Calculated properties

1. V2W (P-3m1), (10-10) surface: r²SCAN surface energy 3.14 J m⁻²
2. NbMoGe2Sb2 (0 0 1) (Pmma): r²SCAN surface energy 0.67 J m⁻²
3. low cristobalite (silica), (1 1 2) surface plane: r²SCAN (remark: may be polar) surface energy 3.12 J m⁻² [experiment: SiO2 (phase not stated): mean surface energy 0.2577 J/m² (powder, filler surface in air, sum of dispersion and polar components, gravimetric wetting measurement)]
4. α-PbO2-type GeO2 (Pbcn), (110) surface: r²SCAN surface energy 1.44 J m⁻²
5. SrAs2O6 (P63/mcm), (10-12) surface: r²SCAN surface energy 0.75 J m⁻²
6. Sc2ON (0 0 1) (I4_1/amd): r²SCAN surface energy 1.41 J m⁻²
7. Mg2SnSiP4 (Pc), (110) surface: r2SCAN+rVV10 (remark: may be polar) surface energy 0.94 J m⁻²
8. Pt2CuB (0 1 0) (Cmcm): r²SCAN surface energy 1.68 J m⁻²
9. CuAl (Pnma), (010) surface: r²SCAN surface energy 1.21 J m⁻²
10. Be2Ga2Al4O11 (1 1 -1) (C2/c): GGA-PBEsol surface energy 1.47 J m⁻²
11. Al2S3 (aluminum sulfide) (R3m), (11-20) surface plane: r2SCAN+rVV10 surface energy 0.69 J m⁻²
12. Bi2MgTe4 (C2/m), (001) surface: r2SCAN+rVV10 surface energy 0.25 J m⁻²
13. Ni4PtB3 (2 1 3) (I4/mcm), spin polarization neglected: r²SCAN surface energy 1.52 J m⁻²
14. Li3Zn4NbS8 (1 1 0) (P-4): r²SCAN surface energy 0.42 J m⁻²
15. BaSr2BiI3 (1 0 2) (P4/mmm): r²SCAN surface energy 0.34 J m⁻²
16. CuAlSi2As4 (1 0 0) (I-4): r²SCAN surface energy 0.93 J m⁻²